When Be on Ga's site next to a vacancy of Ga in wurtzite GaN in P63mc (charge -2, spin 1, about C1 symmetry, nucleus: Ga with 4 N at 1.92 to 1.96 Å, 5.23 Å from the atom with the most spin) is calculated with DD-PBE0 on HSE06 geometries (remark: the isotropic part lacks core polarization), the isotropic ⁶⁹Ga hyperfine coupling a is -48.1 MHz and the axial ⁶⁹Ga hyperfine coupling b (A∥ = a + 2b) is 0.43 MHz.